First-principles data

At the r2SCAN meta-GGA level, Ba₂SrB₂O₆ in R3̄m, #166 (T = 300 K) shows a phononic part of the thermal conductivity for heat flow along the crystallographic a axis of 1.5 W m-1 K-1, a lattice contribution to the b-axis thermal conductivity of 1.5 W m-1 K-1 and a c-axis phonon thermal conductivity kph of 1.5 W m-1 K-1. According to r2SCAN+U, HfMnO₃ in R3̄, #148 (T = 300 K) has a phononic part of the thermal conductivity for heat flow along the crystallographic a axis of 6.9 W m-1 K-1, a lattice contribution to the b-axis thermal conductivity of 6.9 W m-1 K-1 and a c-axis phonon thermal conductivity kph of 5.7 W m-1 K-1. At the r2SCAN meta-GGA level, BaGe₄O₉ in P321, #150 (T = 600 K) shows a phononic part of the thermal conductivity for heat flow along the crystallographic a axis of 1.4 W m-1 K-1, a lattice contribution to the b-axis thermal conductivity of 1.4 W m-1 K-1 and a c-axis phonon thermal conductivity kph of 3.5 W m-1 K-1. According to r2SCAN+U, V₂NbO₆ in P1, #1 (T = 600 K) has a phononic part of the thermal conductivity of 4.5 W m-1 K-1, a κL (isotopically pure) of 4.5 W m-1 K-1, a lattice thermal conductivity including grain-boundary scattering (100 nm grains) of 3.6 W m-1 K-1, a thermal diffusivity α (lattice only) of 1.3 mm²/s, an isochoric volumetric heat capacity of 3.31 MJ/(m³ K) and a heat-capacity-weighted anharmonic linewidth-to-frequency ratio in percent of 3.8.